DFT results

Crystal  Space group  System  Functional  Remark  Average high-frequency dielectric constant  Long-wavelength index of refraction (isotropic average)
monoclinic ordered Mg2Ta0.5Nb0.5N3  C2, no. 5  -  GGA-PBEsol  -  6.487  2.547
Rb3K3Hg3Te2Se  Imm2  -  r²SCAN  -  5.666  2.380
monoclinic RhBa4AsBrCl  P2/m, no. 10  uniaxial [010] strain of +2%, laterally clamped  r²SCAN  doubtful  6.338  2.518
K3Au3P2  R-3m  -  GAM  -  6.984  2.643